DFT results

SevenNet-l3i5 (machine-learned potential) predicts that NbZrO4 (Pmn21) (remark: without LO-TO splitting) has a highest phonon wavenumber at q = 0 (without LO–TO splitting) of 667 cm⁻¹.